First-principles data

- rutile tantalum dioxide: WC (remark: doubtful: it includes the strain energy of another functional's geometry) E_f -2.6 eV per atom
- Ag₅BiO₅ in C2/m, biaxial ε_∥ = +0.8%, (001) plane: r2SCAN distance from oxygen to the furthest atom in its first coordination sphere 2.437 Å, (001) out-of-plane strain -0.922 %
- Hf₃Fe in Cmcm, biaxial ε_∥ = +2%, (001) plane: r2SCAN calculated electronic band gap 0.0 eV
- FeHgO in C2/m, ferromagnetically ordered: PBEsol mean density of states in a window of roughly ±0.2 eV centred on E_F 0.601 states/eV per atom, DOS spin polarization near E_F -36.68 %, largest local spin magnetic moment μ_spin 2.673 Bohr magnetons
- ordered Cd₀.₁₂₅Hg₀.₃₇₅Zn₀.₅Se in P3m1, biaxial ε_∥ = -1.6%, (101̄0) plane: PBEsol calculated electronic band gap 0.0 eV
- CuAg2O in C2/m: r2SCAN E_f -0.2 eV per atom
- V₁₁Ir in Immm: AM05 mean density of states in a window of roughly ±0.4 eV centred on E_F 1.250 states/eV per atom
- Ca₄N₂HBr in R3̄m: SevenNet-l3i5 (machine-learned potential) softest optical mode frequency at q = 0 (negative if unstable) 64.99 cm⁻¹
- Sr₂Mo₃O₈ in C2/m: TPSS mean density of states in a window of roughly ±0.4 eV centred on E_F 0.180 states/eV per atom
- CuRuAl₂ in P4/mmm: MS-PBEl (remark: doubtful: it includes the strain energy of another functional's geometry) E_f -0.5 eV per atom
- Al₆P₂AsSb₃ in P3m1: r2SCAN electron effective mass 0.25 m0
- MnFe₂ in Cmcm: LDA calculated electronic band gap 0.0 eV
- cesium diuranate (Cs₂U₂O₇) in C2/m, biaxial ε_∥ = +2.25%, (001) plane: r2SCAN softest optical mode frequency at q = 0 (negative if unstable) 41.90 cm⁻¹, average high-frequency dielectric constant 3.700, mean long-wavelength refractive index 1.924
- AlBi2Se4 in R-3m, on the lattice of InBi2Se4: r2SCAN+rVV10 elastic stiffness coefficient c33 22.47 GPa, elastic stiffness coefficient c44 12.37 GPa, Poisson's ratio (Voigt–Reuss–Hill average) 0.249
- InScSe₂ in P4/mmm: LDA calculated electronic band gap 0.0 eV
- Sc₄S₃ in Cmmm, biaxial ε_∥ = -4.5%, (001) plane: r2SCAN mean density of states in a window of roughly ±0.2 eV centred on E_F 0.448 states/eV per atom, E(ε) − E(0) 48.60 meV/atom, average in-plane stress (σ_xx + σ_yy)/2 (tensile > 0) -9.495 GPa